With r²SCAN+rVV10, we obtain for UNI2 [Immm] a maximum on-site magnetic moment of 0.91 μB, a μ_0M of 0.00 T and an energy of the lowest non-ferromagnetic order relative to the ferromagnetic state of -18.8 meV per magnetic atom.

Calculations on KCuO2 [Cmcm] with HSE yield a heat of formation of -1.0 eV per atom.

Calculations on CsFeCr2O8 [C2/m] with r²SCAN+U yield a calculated density of 3.43 g/cm³ and an energy relative to competing phases of -32 meV atom⁻¹.

Calculations on TlAuBr2Cl2 [C2/c] with HSE yield a calculated minimum direct band gap of 2.38 eV.